First-principles data

Compound  Space group  Case  Theory  Energy relative to the unstrained cell [meV/atom]  Mean in-plane stress, positive in tension [GPa]
SrAlF6  Fm-3m  +1.2% biaxial strain in the (001) plane  PET-MAD-S 1.6 (machine-learned potential)  2.198  1.571